Computed values

BiIn2S4 [P4/nnc] was studied in r2SCAN+rVV10, where its electron mass m* in the basal (ab) plane equals 0.67 m0 and its electron effective mass along c equals 0.39 m0.
Ni12Ga3Si [P4/mmm, No. 123] was studied in DFT (r2SCAN), where its ΔEf equals -0.32 eV atom⁻¹.
Sc4Rh5Al [P4/mmm, No. 123] was studied in DFT (r2SCAN), where its calculated VBM–CBM gap equals 0.00 eV.
Within DFT (r2SCAN), Ca2AlNbO6 [I4/m, No. 87] is found to have an energy above the ground-state hull of 15 meV/atom, a cohesive energy per atom of 6.40 eV atom⁻¹ and a D_calc of 4.43 g cm⁻³.
Within r2SCAN shifted to the HSE06 gap, FeMo6Se8 [P1, No. 1] is found to have a RI at 589 nm (51° from the c axis) of 3.65, a RI at 589 nm (39° from the c axis) of 4.13 and a refractive index at 589 nm in a direction 29° from the b axis of 4.32.
CsRb3Br4 [Cmmm, No. 65] was studied in hybrid DFT (HSE06), where its calculated VBM–CBM gap equals 5.50 eV.
Within DFT (r2SCAN), Sr2ZnGa4Ge3 [P-4m2, No. 115] is found to have a G of 25.0 GPa, an elastic modulus of 65.6 GPa, a negative ratio of transverse to axial strain of 0.31, a D_calc of 5.72 g cm⁻³, a bulk modulus B of 57.9 GPa and a universal anisotropy factor AU of 1.7.
AgIn4Sn4 [I-42m, No. 121] was studied in DFT (r2SCAN), where its Vzz(Ag) equals 0.58 ×10²¹ V/m², its Ag-site field-gradient asymmetry parameter equals 0.00, its Vzz(In) equals -3.21 ×10²¹ V/m², its In-site field-gradient asymmetry parameter equals 0.09, its size of the In NMR quadrupolar coupling CQ equals 59.8 MHz and its max. NQR freq. (In) equals 9.97 MHz.
Within r2SCAN shifted to the HSE06 gap, rubidium calcium hydride [Pm-3m, No. 221] is found to have an E_onset (direct absorption, α = 10/μm) of 4.65 eV, a direct-transition absorption coefficient α(589 nm) of 0.00 per μm and a maximum theoretical PV efficiency for a 0.5-micrometer-thick absorber (direct absorption only) of 0.0 %.
Within r2SCAN+rVV10 shifted to the HSE06 gap, RbK2BAs2 [C2/c, No. 15] is found to have a refractive index n (λ → ∞) of 2.21, a high-frequency relative permittivity of 4.90, an index of refraction at 589 nm of 2.51, an optical anisotropy Δn in the long-wavelength limit of 0.689, a refractive-index anisotropy at 589 nm of 1.107 and an E_onset (direct absorption, α = 1/μm) of 2.66 eV.
ZrPt5 [Cmmm, No. 65] was studied in DFT (r2SCAN), where its real dielectric function ε1(633 nm) equals 5.7 and its imaginary part of the dielectric constant at a wavelength of 633 nm equals 29.
C8H7NO3S [P2_1/m, No. 11] was studied in r2SCAN+rVV10, where its size of the S NMR quadrupolar coupling CQ equals 9.57 MHz and its max. NQR freq. (S) equals 4.83 MHz.
The 193Ir nuclear gamma resonance (NGR) spectrum of IrAu4Zn5 [P4/mmm, No. 123] was studied in DFT (r2SCAN), where its Ir isomer shift δ (vs. Ir metal) equals -1.19 mm/s.
Within DFT (r2SCAN), RbTaB2O6 [Pmn2_1, No. 31] is found to have an average volume per atom of 14.0 Å3/atom.
Within r2SCAN+rVV10, Rb3PmTb2Te6 [C2/m] is found to have a hole effective mass along [100] of 0.38 m0, a hole effective mass along b of 0.38 m0 and an out-of-plane hole effective mass (⊥ ab) of 2.4 m0.
ScMg2Sn [P4/mmm, No. 123] was studied in DFT (r2SCAN), where its real dielectric function ε1(633 nm) equals 6.5 and its imaginary part of the dielectric constant at a wavelength of 633 nm equals 17.